Computed values

Crystal	Symmetry	Method	Remark	Log moment slope with log volume	Hydrostatic bulk modulus [GPa]
Sc₃NbO	Pm3̄m, #221	r²SCAN	-	4.71	105
Mn13Fe2	P-1	r²SCAN	-	0.65	84.1
Pd7Zn	Fm-3m	r²SCAN	-	10.5	178
TiCrAl6	P4/mmm	r²SCAN	-	0.66	110
TiNb₂Te₄	C2/m, #12	r²SCAN	-	0.79	67.5
Fe₂CuAl₃	P4/mmm, #123	r²SCAN	-	2.72	127
Y5Sc4Pd4	I4/m	r²SCAN	-	-0.02	66.0
Cu₂TiSn	P4/mmm, #123	r²SCAN	-	2.79	123
CeMnGe	P4/nmm	r²SCAN	-	0.51	62.9
Co₂Ni₈Ir	C2/m, #12	r²SCAN	-	0.67	229
Nb₂WSe₄S₂	R3m, #160	r2SCAN+rVV10	-	0.77	38.7
Cr₂FeGaN	P4/mmm, #123	r²SCAN	-	1.18	127
ScFeCoB₂	I4̄m2, #119	r²SCAN	-	1.07	211
TlNi₂Se₂	I4/mmm, #139	r²SCAN	-	0.78	46.8
C4H5EuN2O7S	P21/c	r2SCAN+rVV10	-	0.05	35.2
Zr₃TiCo₈	R3m, #160	r²SCAN	-	1.77	168
NiZr₃S₆	R3̄, #148	r²SCAN	-	2.09	67.9
Nb4MoFe	P4/mmm	r²SCAN	-	2.59	188
ScMoFe	Imma, #74	r²SCAN	-	1.59	126
MnSnVF₆	P3̄1c, #163	r2SCAN+U	-	0.03	65.7
Ti4CrRh3	P4/mmm	r²SCAN	-	6.81	183
CrPaSi2O8	I-4m2	r2SCAN+U	-	0.21	200
NdMnGeH	P4/nmm, #129	r²SCAN	4f moments left out	0.42	77.0
HfTi₂	P6/mmm, #191	r²SCAN	-	3.55	104
AgZnCr4S8	F-43m	r²SCAN	-	0.54	91.1
Sr2FeMoO6	C2/m	r2SCAN+U	-	0.16	169
CaIrPt	Imma	r²SCAN	-	5.25	165
CaLaNiO₄	I4mm, #107	r2SCAN+U	-	1.39	154
Cr5P3	I4/mcm	r²SCAN	-	3.22	82.1
Sr₂HfIrO₆	Fm3̄m, #225	r²SCAN	-	0.11	189
TiV5	P-1	r²SCAN	-	8.82	142
Sc₃MnC₄	Immm, #71	r²SCAN	-	1.51	167